First-principles data

With r2SCAN+rVV10, we obtain for CdTl2GePo4 in I-42m, no. 121 a calculated band gap of 0.00 eV.
Calculations on ordered CuIn0.5Al0.5S2 in I-4, no. 82 with DFT-HSE06 yield a calculated Eg^dir of 2.08 eV.
With DD-RSH-CAM with spin-orbit coupling, we obtain for Cs2Mg3Te4 in Ibam, no. 72 a calculated DD-RSH-CAM minimum direct gap minus fundamental gap of 0.12 eV.
Calculations on FeBe3 in Pm-3m, no. 221 with DFT-r2SCAN yield a modulus of rigidity of 115 GPa and a Young modulus of 276 GPa.
With DFT-HSE06, we obtain for ZnIn2GeP4 in I-42m, no. 121 a HSE06 Fermi surface complexity factor for electrons of 2.1, an effective mass m* of electrons along the axis of smallest mass from the HSE06 hybrid functional of 0.21 m0, a maximum eigenvalue of the electron effective mass tensor at the HSE06 level of 0.26 m0, a minimum vertical separation between the two lowest conduction bands near the CBM (HSE06) of 0.45 eV, an assured Fermi surface complexity factor for electrons from HSE06 of 0.9 and an assured HSE06 electron DOS effective mass of 0.14 m0.
Calculations on BaGaGe in P6_3/mmc, no. 194 with DFT-r2SCAN yield a modulus of rigidity of 37 GPa and a Young modulus of 87 GPa.
With r2SCAN+rVV10, we obtain for the (11-1) facet of PbNd2Si2Se8 in Cc, no. 9 a surface energy σ of 0.43 J/m2.
With DFT-r2SCAN, we obtain for Cu3NbTe2Se2 in Cmm2 an incompressibility of 37 GPa.
With DFT-HSE06, we obtain for Rb2KMoCl6 in Fm-3m, no. 225 a calculated Eg^dir of 3.74 eV, a volumetric mass density of 2.73 g/cc and an energy relative to competing phases of 17 meV/atom.
Calculations on the (100) facet of YThAs2 in I4_1/amd, no. 141 with r2SCAN+rVV10 yield an E_vac − EF of 3.09 eV.
With r2SCANh, we obtain for Rb2Ta4O11 in R-3c, no. 167 a calculated band gap of 4.59 eV.
Calculations on NbNi2Al5 in I4/mmm, no. 139 with r2SCAN+rVV10 yield a cell volume per atom of 13.7 A^3/atom.